Calculated properties

We ran our DFT code and PySCF (periodic CASCI) on K2SiF6:Mn4+ (P = 4 GPa) and found that its ⁴T_2g ← ⁴A_2g absorption maximum is 2.544 eV, its E_Stokes(⁴T_2) is 0.412 eV and its emission energy is 1.818 eV. We ran our DFT code and PySCF (periodic CASCI) on Cs2KGaF6:Cr³⁺ at 1 GPa and found that its ⁴T_2g ← ⁴A_2g absorption maximum is 1.858 eV, its E_Stokes(⁴T_2) is 0.455 eV and its emission energy is 1.403 eV. We ran VASP and PySCF (embedded CASSCF) on K2LiScF6:Cr³⁺ under a pressure of 1 GPa and found that its ⁴T_2g ← ⁴A_2g absorption maximum is 1.822 eV, its E_Stokes(⁴T_2) is 0.329 eV and its emission energy is 1.492 eV.